First-principles data

DFT (r2SCAN) run on yttrium aluminum iridium oxide (YAlIrO6) [P-31c] finished: per-axis rms displacement of Y atoms from equilibrium at 0 K = 0.037 Å, per-axis rms displacement of Al atoms from equilibrium at 0 K = 0.044 Å, per-axis rms displacement of Ir atoms from equilibrium at 0 K = 0.026 Å, per-axis rms displacement of O atoms from equilibrium at 0 K = 0.053 Å
DFT (r2SCAN) run on Li2SO4·H2O [P21] finished: per-axis rms displacement of Li atoms from equilibrium at 0 K = 0.084 Å, per-axis rms displacement of H atoms from equilibrium at 0 K = 0.156 Å, per-axis rms displacement of S atoms from equilibrium at 0 K = 0.046 Å, per-axis rms displacement of O atoms from equilibrium at 0 K = 0.070 Å
DFT (r2SCAN) run on Ca1 Li4 O8 Si2 Sr1 [Pbcm] finished: per-axis rms displacement of Li atoms from equilibrium at 0 K = 0.077 Å, per-axis rms displacement of Sr atoms from equilibrium at 0 K = 0.042 Å, per-axis rms displacement of Ca atoms from equilibrium at 0 K = 0.047 Å, per-axis rms displacement of Si atoms from equilibrium at 0 K = 0.041 Å, per-axis rms displacement of O atoms from equilibrium at 0 K = 0.056 Å
r²SCAN+rVV10 run on Mo1 O2 Rb2 S2 [C2/c] finished: per-axis rms displacement of Rb atoms from equilibrium at 0 K = 0.054 Å, per-axis rms displacement of Mo atoms from equilibrium at 0 K = 0.042 Å, per-axis rms displacement of O atoms from equilibrium at 0 K = 0.070 Å, per-axis rms displacement of S atoms from equilibrium at 0 K = 0.063 Å
r²SCAN+U run on magnesium titanium oxide (MgTi2O4) [I41/a] finished: per-axis rms displacement of Mg atoms from equilibrium at 0 K = 0.049 Å, per-axis rms displacement of Ti atoms from equilibrium at 0 K = 0.039 Å, per-axis rms displacement of O atoms from equilibrium at 0 K = 0.053 Å
r²SCAN+rVV10 run on silver scandium tin selenide (AgScSnSe4) [Imma] finished: per-axis rms displacement of Ag atoms from equilibrium at 0 K = 0.050 Å, per-axis rms displacement of Sc atoms from equilibrium at 0 K = 0.052 Å, per-axis rms displacement of Sn atoms from equilibrium at 0 K = 0.041 Å, per-axis rms displacement of Se atoms from equilibrium at 0 K = 0.044 Å
r²SCAN+U run on cesium tetrafluoromanganate(II) [I4/mmm] finished: per-axis rms displacement of Cs atoms from equilibrium at 0 K = 0.045 Å, per-axis rms displacement of Mn atoms from equilibrium at 0 K = 0.045 Å, per-axis rms displacement of F atoms from equilibrium at 0 K = 0.071 Å
DFT (r2SCAN) run on potassium iron disulfide [C2/c] finished: per-axis rms displacement of K atoms from equilibrium at 0 K = 0.071 Å, per-axis rms displacement of Fe atoms from equilibrium at 0 K = 0.048 Å, per-axis rms displacement of S atoms from equilibrium at 0 K = 0.061 Å
DFT (r2SCAN) run on silver zinc fluoride (AgZnF3) [R-3] finished: per-axis rms displacement of Ag atoms from equilibrium at 0 K = 0.051 Å, per-axis rms displacement of Zn atoms from equilibrium at 0 K = 0.047 Å, per-axis rms displacement of F atoms from equilibrium at 0 K = 0.070 Å
DFT (r2SCAN) run on magnesium indium aluminum sulfide (MgInAlS4) [I-4] finished: per-axis rms displacement of Mg atoms from equilibrium at 0 K = 0.061 Å, per-axis rms displacement of In atoms from equilibrium at 0 K = 0.042 Å, per-axis rms displacement of Al atoms from equilibrium at 0 K = 0.053 Å, per-axis rms displacement of S atoms from equilibrium at 0 K = 0.055 Å
DFT (r2SCAN) run on potassium neodymium niobium oxide (KNd2NbO6) [C2/m] finished: per-axis rms displacement of K atoms from equilibrium at 0 K = 0.056 Å, per-axis rms displacement of Nd atoms from equilibrium at 0 K = 0.032 Å, per-axis rms displacement of Nb atoms from equilibrium at 0 K = 0.032 Å, per-axis rms displacement of O atoms from equilibrium at 0 K = 0.057 Å
DFT (r2SCAN) run on Rb3MgH5 [I4/mcm] finished: per-axis rms displacement of Rb atoms from equilibrium at 0 K = 0.058 Å, per-axis rms displacement of Mg atoms from equilibrium at 0 K = 0.070 Å, per-axis rms displacement of H atoms from equilibrium at 0 K = 0.183 Å